First-principles data

LuGaB2O6 (space group No. 148) | HSE06 hybrid DFT | electron Fermi-surface complexity factor calculated with the HSE06 hybrid functional 1 | HSE06 electron effective mass along the lightest direction 0.51 m_e | HSE06 conduction-band effective mass in the heavy-mass direction 0.93 m_e | min[E_CB2(k) − E_CB1(k)] for k near the CBM (HSE06) 1.5 eV | assured Fermi surface complexity factor for electrons from HSE06 1 | assured electron density-of-states effective mass (HSE06) 0.60 m_e
BaMgO2 (space group P3121) | HSE06 hybrid DFT | electron Fermi-surface complexity factor calculated with the HSE06 hybrid functional 1 | HSE06 electron effective mass along the lightest direction 0.43 m_e | HSE06 conduction-band effective mass in the heavy-mass direction 0.47 m_e | min[E_CB2(k) − E_CB1(k)] for k near the CBM (HSE06) 0.98 eV | assured Fermi surface complexity factor for electrons from HSE06 1 | assured electron density-of-states effective mass (HSE06) 0.44 m_e
Sn2Ba3O7 (space group No. 139) | HSE06 hybrid DFT | electron Fermi-surface complexity factor calculated with the HSE06 hybrid functional 1 | HSE06 electron effective mass along the lightest direction 0.32 m_e | HSE06 conduction-band effective mass in the heavy-mass direction 0.59 m_e | min[E_CB2(k) − E_CB1(k)] for k near the CBM (HSE06) 1.88 eV | assured Fermi surface complexity factor for electrons from HSE06 1 | assured electron density-of-states effective mass (HSE06) 0.38 m_e
Y4O4S3 (space group No. 38) | HSE06 hybrid DFT | electron Fermi-surface complexity factor calculated with the HSE06 hybrid functional 3.2 | HSE06 electron effective mass along the lightest direction 0.15 m_e | HSE06 conduction-band effective mass in the heavy-mass direction 4.23 m_e | min[E_CB2(k) − E_CB1(k)] for k near the CBM (HSE06) 0.89 eV | assured Fermi surface complexity factor for electrons from HSE06 3.2 | assured electron density-of-states effective mass (HSE06) 0.86 m_e
Sr2MgTeO6 (space group C2/m) | HSE06 hybrid DFT | electron Fermi-surface complexity factor calculated with the HSE06 hybrid functional 1 | HSE06 electron effective mass along the lightest direction 0.41 m_e | HSE06 conduction-band effective mass in the heavy-mass direction 0.45 m_e | min[E_CB2(k) − E_CB1(k)] for k near the CBM (HSE06) 2.83 eV | assured Fermi surface complexity factor for electrons from HSE06 1 | assured electron density-of-states effective mass (HSE06) 0.42 m_e
Mg2Ge3O8 (space group No. 12) | HSE06 hybrid DFT | electron Fermi-surface complexity factor calculated with the HSE06 hybrid functional 1 | HSE06 electron effective mass along the lightest direction 0.32 m_e | HSE06 conduction-band effective mass in the heavy-mass direction 0.43 m_e | assured Fermi surface complexity factor for electrons from HSE06 1 | assured electron density-of-states effective mass (HSE06) 0.35 m_e | minimum direct CB1–CB2 splitting near the CBM (HSE06, up to 5 eV) 3.18 eV
Sn2MgO5 (space group No. 63) | HSE06 hybrid DFT | electron Fermi-surface complexity factor calculated with the HSE06 hybrid functional 1 | HSE06 electron effective mass along the lightest direction 0.30 m_e | HSE06 conduction-band effective mass in the heavy-mass direction 0.33 m_e | min[E_CB2(k) − E_CB1(k)] for k near the CBM (HSE06) 2.06 eV | assured Fermi surface complexity factor for electrons from HSE06 1 | assured electron density-of-states effective mass (HSE06) 0.30 m_e
InTa3O9 (space group P21/m) | HSE06 hybrid DFT | electron Fermi-surface complexity factor calculated with the HSE06 hybrid functional 1.8 | HSE06 electron effective mass along the lightest direction 0.45 m_e | HSE06 conduction-band effective mass in the heavy-mass direction 3.37 m_e | min[E_CB2(k) − E_CB1(k)] for k near the CBM (HSE06) 0.25 eV | assured Fermi surface complexity factor for electrons from HSE06 1.3 | assured electron density-of-states effective mass (HSE06) 1.23 m_e
SmAgO2 (space group R-3m) | HSE06 hybrid DFT (remark: without spin-orbit coupling) | electron Fermi-surface complexity factor calculated with the HSE06 hybrid functional 1.1 | HSE06 electron effective mass along the lightest direction 0.39 m_e | HSE06 conduction-band effective mass in the heavy-mass direction 0.85 m_e | min[E_CB2(k) − E_CB1(k)] for k near the CBM (HSE06) 2.95 eV | assured Fermi surface complexity factor for electrons from HSE06 1.1 | assured electron density-of-states effective mass (HSE06) 0.63 m_e
wurtzite-derived Mg2SbN3 (space group Cmc21) | HSE06 hybrid DFT | electron Fermi-surface complexity factor calculated with the HSE06 hybrid functional 1 | HSE06 electron effective mass along the lightest direction 0.22 m_e | HSE06 conduction-band effective mass in the heavy-mass direction 0.28 m_e | min[E_CB2(k) − E_CB1(k)] for k near the CBM (HSE06) 2.49 eV | assured Fermi surface complexity factor for electrons from HSE06 1 | assured electron density-of-states effective mass (HSE06) 0.25 m_e
dolomite-type BaTiB2O6 | HSE06 hybrid DFT | electron Fermi-surface complexity factor calculated with the HSE06 hybrid functional 2.3 | HSE06 electron effective mass along the lightest direction 1.68 m_e | min[E_CB2(k) − E_CB1(k)] for k near the CBM (HSE06) 0.24 eV | assured Fermi surface complexity factor for electrons from HSE06 1.8 | assured electron density-of-states effective mass (HSE06) 3.20 m_e | minimum direct CB1–CB2 splitting near the CBM (HSE06, up to 5 eV) 0.24 eV
AgTlO2 (space group No. 166) | HSE06 hybrid DFT | electron Fermi-surface complexity factor calculated with the HSE06 hybrid functional 1 | HSE06 electron effective mass along the lightest direction 0.23 m_e | HSE06 conduction-band effective mass in the heavy-mass direction 0.25 m_e | assured Fermi surface complexity factor for electrons from HSE06 1 | assured electron density-of-states effective mass (HSE06) 0.24 m_e | minimum direct CB1–CB2 splitting near the CBM (HSE06, up to 5 eV) 4.96 eV
Zr2Sr3O7 (space group No. 139) | HSE06 hybrid DFT | electron Fermi-surface complexity factor calculated with the HSE06 hybrid functional 2.7 | HSE06 electron effective mass along the lightest direction 0.36 m_e | HSE06 conduction-band effective mass in the heavy-mass direction 36.39 m_e | min[E_CB2(k) − E_CB1(k)] for k near the CBM (HSE06) 0.17 eV | assured Fermi surface complexity factor for electrons from HSE06 2.7 | assured electron density-of-states effective mass (HSE06) 1.04 m_e
Pb6GeO8 (space group No. 216) | HSE06 hybrid DFT | electron Fermi-surface complexity factor calculated with the HSE06 hybrid functional 3.8 | HSE06 electron effective mass along the lightest direction 0.55 m_e | HSE06 conduction-band effective mass in the heavy-mass direction 0.55 m_e | min[E_CB2(k) − E_CB1(k)] for k near the CBM (HSE06) 0.80 eV | assured Fermi surface complexity factor for electrons from HSE06 3.8 | assured electron density-of-states effective mass (HSE06) 1.33 m_e
spinel In2ZnO4 | HSE06 hybrid DFT | electron Fermi-surface complexity factor calculated with the HSE06 hybrid functional 1 | HSE06 electron effective mass along the lightest direction 0.24 m_e | HSE06 conduction-band effective mass in the heavy-mass direction 0.24 m_e | assured Fermi surface complexity factor for electrons from HSE06 1 | assured electron density-of-states effective mass (HSE06) 0.24 m_e | minimum direct CB1–CB2 splitting near the CBM (HSE06, up to 5 eV) 3.63 eV
GaY3O6 (space group No. 36) | HSE06 hybrid DFT | electron Fermi-surface complexity factor calculated with the HSE06 hybrid functional 1 | HSE06 electron effective mass along the lightest direction 0.46 m_e | HSE06 conduction-band effective mass in the heavy-mass direction 0.50 m_e | min[E_CB2(k) − E_CB1(k)] for k near the CBM (HSE06) 0.94 eV | assured Fermi surface complexity factor for electrons from HSE06 1 | assured electron density-of-states effective mass (HSE06) 0.47 m_e
Ba2Sn3O8 (space group C2/m) | HSE06 hybrid DFT | electron Fermi-surface complexity factor calculated with the HSE06 hybrid functional 1 | HSE06 electron effective mass along the lightest direction 0.31 m_e | HSE06 conduction-band effective mass in the heavy-mass direction 0.49 m_e | assured Fermi surface complexity factor for electrons from HSE06 1 | assured electron density-of-states effective mass (HSE06) 0.38 m_e | minimum direct CB1–CB2 splitting near the CBM (HSE06, up to 5 eV) 3.15 eV
BaSiN2 (space group No. 64) | HSE06 hybrid DFT | electron Fermi-surface complexity factor calculated with the HSE06 hybrid functional 3.9 | HSE06 electron effective mass along the lightest direction 0.74 m_e | HSE06 conduction-band effective mass in the heavy-mass direction 1.14 m_e | min[E_CB2(k) − E_CB1(k)] for k near the CBM (HSE06) 0.01 eV | assured Fermi surface complexity factor for electrons from HSE06 3.9 | assured electron density-of-states effective mass (HSE06) 2.35 m_e
ordered Sn0.5Ge0.5O2 (space group No. 65) | HSE06 hybrid DFT | electron Fermi-surface complexity factor calculated with the HSE06 hybrid functional 1 | HSE06 electron effective mass along the lightest direction 0.21 m_e | HSE06 conduction-band effective mass in the heavy-mass direction 0.28 m_e | assured Fermi surface complexity factor for electrons from HSE06 1 | assured electron density-of-states effective mass (HSE06) 0.24 m_e | minimum direct CB1–CB2 splitting near the CBM (HSE06, up to 5 eV) 4.61 eV
YLaO3 (space group No. 73) | HSE06 hybrid DFT | electron Fermi-surface complexity factor calculated with the HSE06 hybrid functional 1 | HSE06 electron effective mass along the lightest direction 0.57 m_e | HSE06 conduction-band effective mass in the heavy-mass direction 0.59 m_e | min[E_CB2(k) − E_CB1(k)] for k near the CBM (HSE06) 0.36 eV | assured Fermi surface complexity factor for electrons from HSE06 1 | assured electron density-of-states effective mass (HSE06) 0.56 m_e
V3GaO9 (space group No. 11) | HSE06 hybrid DFT | electron Fermi-surface complexity factor calculated with the HSE06 hybrid functional 2.2 | HSE06 electron effective mass along the lightest direction 0.47 m_e | HSE06 conduction-band effective mass in the heavy-mass direction 7.68 m_e | min[E_CB2(k) − E_CB1(k)] for k near the CBM (HSE06) 0.24 eV | assured Fermi surface complexity factor for electrons from HSE06 1.9 | assured electron density-of-states effective mass (HSE06) 1.68 m_e
ordered In1.75Ga0.25O3 (space group No. 15) | HSE06 hybrid DFT | electron Fermi-surface complexity factor calculated with the HSE06 hybrid functional 1 | HSE06 electron effective mass along the lightest direction 0.23 m_e | HSE06 conduction-band effective mass in the heavy-mass direction 0.23 m_e | assured Fermi surface complexity factor for electrons from HSE06 1 | assured electron density-of-states effective mass (HSE06) 0.23 m_e | minimum direct CB1–CB2 splitting near the CBM (HSE06, up to 5 eV) 4.11 eV
CaB2C2 (space group No. 140) | HSE06 hybrid DFT | electron Fermi-surface complexity factor calculated with the HSE06 hybrid functional 2.3 | HSE06 electron effective mass along the lightest direction 0.51 m_e | HSE06 conduction-band effective mass in the heavy-mass direction 0.61 m_e | assured Fermi surface complexity factor for electrons from HSE06 2.3 | assured electron density-of-states effective mass (HSE06) 1.00 m_e | minimum direct CB1–CB2 splitting near the CBM (HSE06, up to 5 eV) 3.00 eV
BeGeN2 (space group No. 26) | HSE06 hybrid DFT | electron Fermi-surface complexity factor calculated with the HSE06 hybrid functional 1 | HSE06 electron effective mass along the lightest direction 0.26 m_e | HSE06 conduction-band effective mass in the heavy-mass direction 0.39 m_e | min[E_CB2(k) − E_CB1(k)] for k near the CBM (HSE06) 1.26 eV | assured Fermi surface complexity factor for electrons from HSE06 1 | assured electron density-of-states effective mass (HSE06) 0.31 m_e